{"compound": "MnFeAuC", "space_group": "P2/m, monoclinic", "method": "HSE12", "remark": "doubtful", "ΔE_mix vs. R-3m Mn2AuC and R-3m Fe2AuC [meV per atom]": 0.613}